Computed values

AuCu2Sn3 (space group P63/mmc), neutral Au vacancy, 36-atom cell
functional: PBEsol
average outward movement of the atoms coordinating the defect site: -0.132 Å
maximum host-atom displacement: 0.164 Å